* amorphous Ga-Zn mixed oxide with a molar Ga-to-Zn ratio of 5:1, O atom (bonded to 2 Ga and 1 Zn; 3.76 Å from the defect) at interstitial H (charge -1; as a hydroxyl; nearest metals Ga at 2.4 Å, Ga at 2.6 Å, Zn at 2.6 Å, Ga at 2.7 Å and Zn at 2.9 Å): r²SCAN (remark: not checked against measurements; a learned potential made the glass; metals trap two of the electrons; includes a lasting rearrangement of the glass; without the cell's charged background, about 0.2 eV higher per unit of positive charge; with the core hole its sign may differ) initial-state O 1s binding-energy shift (relative to its element's mean in the defect-free film) -0.17 eV, initial-state O 1s binding-energy shift (relative to the same atom without the defect) -0.01 eV
* Al at the coherent Rh(111)/Ru(0001) interface, replacing rhodium 1.1 Å away from the interface, one solute atom every 0.75 nm², ruthenium strained -0.6% and -0.6% to fit a 1:1 ratio of surface cells at 0° rotation: r²SCAN (remark: not checked against measurements; an idealized interface, with no sites tried inside the Ru) segregation energy from a substitutional site in bulk Rh (negative if bound) 0.44 eV
* bare cubic TaN(100), distorted, surface Ta atom (bonded to 5 N, and to C of the adsorbate; 0.6 Å below the adsorbate-free surface's top heavy atom) beside intact adsorbed CF3COOH, coverage 0.65 per nm²: r2SCAN ΔSCF on r2SCAN+rVV10 geometries (remark: its lab check passed, but had no case like this; the thin slab distorts; the surface is metastable, as it has a lower form; the slab is probably too thin, so it may be 0.4 eV off; its calibration, in a metal, may not carry over) core-level Ta 4f7/2 binding energy (from the Fermi level, calibrated to one measured line) 23.56 eV
* Nb–N bond cleavage in NbO(OH)2-NHNbO(OH)2 (a cluster model of the oxidized niobium nitride surface) by F⁻ in aqueous solution, plus 3 explicit H2O, etchant conc. 1 M, route beginning with attachment of the incoming group to the metal: LC-ωPBE-D3(BJ)/SMD//B3LYP-D4 (remark: this method missed its lab check; the metal has fewer neighbors than in many solids, so may react far more easily than its film; the metal may hold too few waters; ωB97M-V's barriers on metals are below measured ones; forms with a further bridge, which can be much lower, were left out) Gibbs energy barrier at 25 °C (largest rise from the reactants or any minimum reached first) 28.1 kJ/mol, log10 of the Eyring rate per bond in s⁻¹ (25 °C, 1 mol/L of etchant) 7.9
* diamond cubic Si (Fd-3m), Ga on Si's site next to S on Si's site, charge 0, spin 1/2, about C3v symmetry, nucleus: Si with 4 Si at 2.36 Å, 4.5 Å from the atom with the most spin, mean of 3 alike: r2SCAN on HSE06 geometries (remark: probably depends on the cell's size; the isotropic part lacks core polarization) isotropic ²⁹Si hyperfine coupling a -8.65 MHz, axial ²⁹Si hyperfine coupling b (A∥ = a + 2b) 0.08 MHz
* interstitial H in amorphous In-Mg-Zn oxide (In:Mg:Zn = 3:1:2), mean over sites: HSE06 (remark: a learned potential made the glass; not checked against measurements; the RPA puts such levels lower in energy; some of its traps are shallow in r2SCAN, and may ionise in a larger cell) transition level below conduction band (+1/-1) -0.73 eV, transition level below conduction band (+1/-1, after any downhill hop at each charge) -0.75 eV
* amorphous HfO2/monolayer WSe2 stack, W atom (bonded to 1 F at 2.22 Å and 5 Se at 2.49 to 2.53 Å; bonded to the added F; 3.1 Å into the monolayer WSe2 from the other interface) at a Se vacancy with added 2 F (charge 0; 1.3 Å into the monolayer WSe2 from the interface) in a stack: PBEsol ΔSCF on HSE06+D3(BJ) geometries (remark: atoms' shifts narrowly missed their lab check; one small model of the interface) core-level W 4f binding-energy shift (relative to the same atom without the defect) 0.46 eV, initial-state part of the W 4f shift (relative to the same atom without the defect) 0.50 eV, final-state (screening) part of the W 4f shift (relative to the same atom without the defect) -0.04 eV
* freestanding (101)-oriented HfO2 thin film 8 cation layers thick, cut from the ferroelectric orthorhombic Pca2_1 phase, clean slab at +1.5% equibiaxial strain, polar axis along [001]: r2SCAN+rVV10 (remark: not checked against measurements; it may have no barrier to the lower form; only metastable) polar displacement in the film's middle as a share of the bulk's (along the bulk's direction) 41 %, polar displacement of the cations relative to the anions in the film's middle (in-plane magnitude) 0.102 Å
* a-Ga2O3, Ga atom (neighbours O at 1.82, 1.84 and 1.87 Å; H at 1.53 Å; nearest metal Ga at 3.05 Å; 1.53 Å from the defect) at an O vacancy holding one H (charge -1; as H on metal; the missing O was bonded to 3 Ga; nearest metals Ga at 1.9 Å, Ga at 1.9 Å, Ga at 2.0 Å, Ga at 2.6 Å and Ga at 3.2 Å): LAK on r2SCAN geometries (remark: such values missed their lab check; a learned potential made the glass; metals trap two of the electrons) quadrupole coupling C_Q of ⁷¹Ga -23.3 MHz, field-gradient asymmetry η 0.49
* isolated Re adatom on Ir(111): r2SCAN+rVV10 distance to the nearest Ir atom (at the easiest hop's saddle) 2.31 Å, height above the clean surface's outermost atom (at the easiest hop's saddle) 1.82 Å, Bader charge (at the easiest hop's saddle) 0.45 e, magnitude of its Hirshfeld spin moment (at the easiest hop's saddle) 1.72 μB
* the reaction cyclo[CH(SiI)CHCHCHCH]* → cyclo[CH(Si)CHCHCHCH]* + I* on Ni/Si-terminated NiSi(010) (axes b < a < c): RPBE//rev-vdW-DF2 (remark: not checked against measurements) reaction energy (each species adsorbed separately) 0.08 eV
* gaseous Rh(NH3)⁻, triplet, in loosely held pieces, anion of: amminerhodium: ωB97X-D3(BJ) Hirshfeld charge on the Rh atom -0.86 e, Hirshfeld spin population on the Rh atom 2.00
* Ce-substituted wurtzite ZnO (cation-site fraction 4.17%) with compensating cation vacancies (cation-site fraction 4.17%), relaxed lattice parameters and positions (zero stress), one Zn44Ce2O48 SQS, no configurational averaging: r²SCAN (remark: not checked against measurements) electromechanical coupling kt² 5.3 %
* an O vacancy near the interface of HfO2/SiO2 on Si(001) (model 2), 4.6 Å into the amorphous HfO2 from interface 3, the second interface of SiO2 with HfO2, at a site bonded to 3 Hf: TASK (remark: one site in one model; one charge is only metastable; not converged with the cell's size; the same calculation in HSE06 missed its lab check) transition level above valence band of Si (+1/0) 1.06 eV
* 6L WS2 with AbA/CaC/BcB/CaC/AbA/BcB stacking, stacking order: bottom → top, anions: uppercase: rev-vdW-DF2 (remark: not checked against measurements) spacing between the facing atomic planes of layers 1 and 2 (from the bottom) 3.051 Å, spacing between the facing atomic planes of layers 2 and 3 (from the bottom) 3.051 Å, spacing between the facing atomic planes of layers 3 and 4 (from the bottom) 3.051 Å, spacing between the facing atomic planes of layers 4 and 5 (from the bottom) 3.051 Å, spacing between the facing atomic planes of layers 5 and 6 (from the bottom) 3.051 Å
* bare (0001)-oriented rhenium surface, ordered monolayer of the carboxylic acid C7H6O2 (R-COOH → RCOO* + ½ H2, R = phenyl), areal density 4.36 nm⁻², 2-molecule supercell: BEEF-vdW on rev-vdW-DF2 geometries (remark: this kind of calculation missed its lab check; such changes were mostly too negative; a ring has leant over, and binds through its carbons) change in work function on coating -1.33 eV
* HF2⁻-induced splitting of In(NH2)2(NH3)-NHIn(NH2)2(NH3) (InN model cluster) at its In–N bond under aqueous conditions, plus 3 explicit H2O, etchant conc. 1 M, route beginning with attachment of the incoming group to the metal: r2SCAN-D4/SMD//B3LYP-D4 (remark: this method missed its lab check; includes the metal's uptake of water; the metal may hold too few waters; forms with a further bridge, which can be much lower, were left out) Gibbs energy of the reactant complex relative to the separated reactants (25 °C) -194.7 kJ/mol, Gibbs energy of the first transition state relative to the separated reactants (In-F forms, 25 °C) -180.8 kJ/mol, Gibbs energy of the intermediate relative to the separated reactants (with the bond whole and a new group other than water on the metal, 25 °C) -203.5 kJ/mol, Gibbs energy of the second transition state relative to the separated reactants (In-N breaks, 25 °C) -151.3 kJ/mol, Gibbs energy of the product complex relative to the separated reactants (25 °C) -184.5 kJ/mol
* wz-CdS (P6_3mc) with 1.39% In substitution on the Cd sublattice, 2.8×10²⁰ cm⁻³, periodic impurity array (q = 0), undoped r2SCAN+rVV10 latt. params., w/o SOC: LAK on r2SCAN geometries (remark: not checked against measurements) computed band gap of the undoped host 2.002 eV
* clean (0001) face of Al2O3 in the alpha phase, N atom (in NH2; bonded to 2 H, and to Al of the surface) of the adsorbed product of the step NH3 → NH2* + H* (NH3 dissociates at a bond to H), θ = 0.73 nm⁻²: HSE06 ΔSCF on r2SCAN+rVV10 geometries (remark: not checked against measurements; the product may have lower forms) core-level N 1s binding-energy shift (relative to N bonded to 3 H in gaseous NH3) -3.19 eV
* bare Ge(100) slab with p(2×2) dimer buckling, N atom (in C6H18N3Zr; bonded to 2 C and Zr; one of 2 alike) of the adsorbed product of the step Zr(NMe2)4 → Zr(NMe2)3* + NMe2*, θ = 0.78 nm⁻²: PBEsol ΔSCF on r2SCAN+rVV10 geometries (remark: not checked against measurements; the product may have lower forms) core-level N 1s binding-energy shift (relative to N bonded to 2 C and Zr in gaseous Zr(NMe2)4) 0.22 eV
* ZnF2(110) facet, ligand transfer F* + NbCl5 → Cl* + NbFCl4, which hands Cl to a top Zn atom (originally bonded to 5 F), 1.65 nm² surface cell: HSE06-D3(BJ)//r2SCAN+rVV10 (remark: r2SCAN+rVV10 missed its lab check on barriers; a higher saddle may lie on the way; a lower path may exist; the saddle may be that of another motion) activation barrier (from the adsorbed state) 0.65 eV, transition-state energy (relative to the separated reactants) -0.96 eV, reverse barrier (from the adsorbed products) 0.68 eV
* amorphous In-Zn mixed oxide with a molar In-to-Zn ratio of 1:1, In atom (bonded to 5 O; 3.98 Å from the defect) at an O vacancy (charge 0; the missing O was bonded to 1 In and 3 Zn; nearest metals In at 1.9 Å, Zn at 2.0 Å, Zn at 2.3 Å, Zn at 2.4 Å and In at 2.9 Å): r²SCAN (remark: not checked against measurements; a learned potential made the glass; it may ionize in a larger cell; with the core hole its sign may differ) initial-state In 1s binding-energy shift (relative to its element's mean in the defect-free film) 0.03 eV, initial-state In 1s binding-energy shift (relative to the same atom without the defect) -0.11 eV
* Si2CN4 (Aea2), Ir(C) defect: HSE06 zero phonon line (electron capture at charge 0) 3.42 eV, relaxation energy (electron capture at charge 0) 0.93 eV, emission peak if radiative (electron capture at charge 0) 2.48 eV, emission width at 300 K (electron capture at charge 0) 0.70 eV
* amorphous In-Ga mixed oxide with a molar In-to-Ga ratio of 1:2, O atom (bonded to 4 Ga; 2.68 Å from the defect) at interstitial H (charge -1; as H on metal; nearest metals Ga at 1.6 Å, Ga at 1.8 Å, Ga at 2.9 Å, Ga at 3.1 Å and In at 3.2 Å): r²SCAN (remark: such values missed their lab check; a learned potential made the glass; usually not the lowest form at this charge; includes a lasting rearrangement of the glass) quadrupole coupling C_Q of ¹⁷O -2.52 MHz, field-gradient asymmetry η 0.79